Computed values

Crystal	Space group	Case	Functional	Remark	Result
Sr<sub>4</sub>RhAg<sub>2</sub>(110) surface	C2/m, no. 12	13.2 Å film	r2SCAN+rVV10	-	density of states N(E) averaged over approximately E<sub>F</sub> ± 0.2 eV 0.639 states/eV per atom
silicon monotelluride	Cmc2<sub>1</sub>, no. 36	ultrathin sheet, 1 layer	HSE06+D3	-	theoretical minimum vertical band gap 1.170 eV
Zr<sub>4</sub>ZnGa	I422, no. 97	neutral Zr interstitial (Zr<sub>i</sub>), 24-atom cell, from the pure elements	DFT-HSE06	doubtful: it includes the strain energy of another functional's geometry	ΔE<sub>f</sub> 3.9 eV
LaYCu<sub>2</sub>O<sub>4</sub>(11-20) surface	P-3m1, no. 164	3.7 Å film	MACE-MPA-0 (machine-learned potential)	-	E<sub>surf</sub> 0.7 J/m²
Hf<sub>2</sub>CoSn(100) surface	P2<sub>1</sub>/m, no. 11	10.9 Å film	DFT-PBEsol	-	density of states N(E) averaged over approximately E<sub>F</sub> ± 0.2 eV 0.772 states/eV per atom
YZr<sub>2</sub>Pt<sub>9</sub>	P4/mmm, no. 123	neutral Pt monovacancy (V<sub>Pt</sub>) (site 3 of 4), 24-atom cell	DFT-r2SCAN	-	average displacement of first-nearest-neighbor atoms away from the defect site -0.025 Å; displacement d<sub>max</sub> of the most displaced host atom 0.045 Å
Ti<sub>2</sub>MoAlC<sub>2</sub>	P6<sub>3</sub>mc, no. 186	neutral Al-on-Ti antisite defect (Al<sub>Ti</sub>) (3-fold site), 48-atom cell, from the pure elements	DFT-r2SCAN	-	ΔE<sub>f</sub> 1.9 eV
Fe<sub>5</sub>Pd<sub>7</sub>	C2/m, no. 12	-	r2SCAN+rVV10	doubtful: it includes the strain energy of another functional's geometry	formation energy per atom -0.1 eV/atom
La<sub>4</sub>As<sub>2</sub>TeS(110) surface	Imma, no. 74	6.1 Å film	DFT-PBEsol	-	E<sub>surf</sub> 0.6 J/m²
ScInCrF<sub>6</sub>	C2, no. 5	-	DFT-PBEsol	-	formation energy per atom -2.8 eV/atom
In<sub>2</sub>Ga<sub>2</sub>P<sub>3</sub>As	Pm, no. 6	neutral In-on-Ga antisite defect (In<sub>Ga</sub>) (site 2 of 4), 32-atom cell, from the pure elements	r2SCAN+rVV10	-	ΔE<sub>f</sub> 0.3 eV
K<sub>3</sub>ZrTa<sub>2</sub>O<sub>9</sub>	P-3m1, no. 164	neutral K monovacancy (V<sub>K</sub>) (site 1 of 2), 45-atom cell	DFT-PBEsol	-	density of states N(E) averaged over approximately E<sub>F</sub> ± 0.4 eV 0.448 states/eV per atom
ScRh<sub>2</sub>Si	I4/mmm, no. 139	neutral Sc-on-Rh antisite defect (Sc<sub>Rh</sub>), 32-atom cell, from the pure elements	r2SCAN+SOC	doubtful: it includes the strain energy of another functional's geometry	ΔE<sub>f</sub> 1.8 eV
barium bismuthate	P-1, no. 2	Sb-on-Bi substitution (Sb<sub>Bi</sub>) (site 2 of 2), 1 in 6	DFT-HSE06	-	substitution energy E<sub>sub</sub> -2.5 eV
GaAlAs<sub>2</sub>(100) surface	Imm2, no. 44	3.7 Å film	DFT-r2SCAN	-	average nearest-neighbor distance ⟨d<sub>NN</sub>⟩ 2.582 Å; z<sub>max</sub> − z<sub>min</sub> of the slab's atomic positions 2.594 Å; separation of the closest pair of atoms 2.575 Å
TaCu<sub>2</sub>	P6/mmm, no. 191	-	PET-OMat-S (machine-learned potential)	without LO-TO splitting	highest Γ-point phonon frequency 259 cm⁻¹